DFT results

Q: What does HSE06 give for the Au_{i} defect in beta-Si3N4 (spin-polarized, total moment 1 μB at charge state 0 and 0 μB at charge state -1) (remark: such barriers missed their lab check, and real ones can be far lower)?
A: The electron capture barrier Eb (classical, CCD, initial charge state q = 0) is 0.64 eV, the nonradiative electron capture barrier in the Marcus approximation, charge state 0 before capture is 0.62 eV, the ΔEb for hole capture, q = -1 (classical, from potential energy curves along the configuration coordinate) is 2.49 eV and the hole capture barrier from Marcus theory (initial charge state -1) is 2.00 eV.

Task: estimate the HISS result for the Ru_{i} defect in monoclinic HfO2 (spin-polarized, total moment 1 μB at charge state +3 and 2 μB at charge state +2) (remark: a lower electronic state was found; the spin is unsure; from an extrapolated curve; such barriers missed their lab check, and real ones can be far lower).
Answer: electron capture barrier Eb (classical, CCD, initial charge state q = +3) 0.51 eV

Task: estimate the HSE06 result for the Si_{N} defect in hexagonal GaN (spin-polarized, total moment 1 μB at charge state 0 and 0 μB at charge state -1) (remark: from an extrapolated curve; such barriers missed their lab check, and real ones can be far lower).
Answer: ΔEb for hole capture, q = -1 (classical, from potential energy curves along the configuration coordinate) 0.89 eV

Task: estimate the HSE06 result for the Pd_{Si} defect in diamond cubic Si (spin-polarized, total moment 0 μB at charge state +2 and 1 μB at charge state +1) (remark: from an extrapolated curve; such barriers missed their lab check, and real ones can be far lower).
Answer: electron capture barrier Eb (classical, CCD, initial charge state q = +2) 1.78 eV